With transition-state theory on HSE06-D3(BJ)//r2SCAN+rVV10, we obtain for bis(ethylbenzene)molybdenum adsorbed on a full inhibitor layer of bis(dimethylamino)dimethylsilane (bound by SiMe2(NMe2)2 + H* → SiC4H12N* + C2H7N; 2.1 per nm²), less one molecule per cell, on amorphous SiO2 with 4.1 OH per nm² (1.45 nm² cell) (remark: not checked against measurements; one patch of a glass that a learned potential made; the reference layer relaxed to a lower form; the slab has a lower form; with estimated vibrations) an activation energy for molecular desorption from the Arrhenius equation at 250 °C of 0.92 eV, a 150 °C rate constant for desorption as the intact molecule, as log10(k/s⁻¹) of 7.5, a 250 °C rate constant for desorption as the intact molecule, as log10(k/s⁻¹) of 9.6 and a 350 °C rate constant for desorption as the intact molecule, as log10(k/s⁻¹) of 11.0.